Calculated properties

With r²SCAN, we obtain for Ru at the Σ5 (001) twist grain boundary in fcc Cu (one solute atom per 0.64 nm²) (remark: not checked against measurements) a free-surface segregation energy from a substitutional site in bulk Cu (negative if bound) (solute at its most stable site on either fracture surface) of -0.06 eV.